When Sn4Pd4CoZr4 (P-43m, No. 215) (j: 0.55, double counting: fixed, bands: r2scan, kelvin: 600) is calculated with r2SCAN+DMFT at 600 K with J = 0.55 eV and a fixed double counting, paramagnetic, the DMFT-calculated electronic gap of the paramagnet is 0.0 eV, the largest long-lived local moment of the paramagnet along a single axis from dynamical mean-field theory is 1.13 μ_B and the largest single-axis instantaneous local moment from dynamical mean-field theory is 1.55 μ_B.

We ran r²SCAN on Cr4SrN4 (I4/m, No. 87) and found that its mass per unit volume is 5.89 g/cc, its energy above the convex hull of competing phases is 124 meV per atom, its cohesive energy Ec is 4.60 eV/atom and its D(EF) is 0.35 per eV per atom.

We ran r2SCAN+rVV10 on Na4RuH6 (R-3c) (no spin) and found that its E_f is -0.35 eV/atom.

We ran an optimally tuned hybrid with spin-orbit coupling on MgTe (P63/mmc, No. 194) and found that its calculated band-gap energy is 1.85 eV. When MgTe (zincblende, F-43m) is measured, the band gap is 3.4 eV (direct, low temperature).

When BaRh2SiS6 (P21/c) is calculated with r²SCAN, the E_f is -1.04 eV/atom.

We ran r2SCAN+rVV10 on HfC2O5 (P-1, No. 2) and found that its E_f is -2.12 eV/atom.

We ran r²SCAN on Ni2Pd3Au (Pmma) (remark: the magnetic order is undecided) and found that its net magnetic moment μ is 0.00 μB per atom.

We ran r2SCANh on Cs9In5Si7O26 (P1) and found that its net magnetic moment μ is 0.00 μB per atom.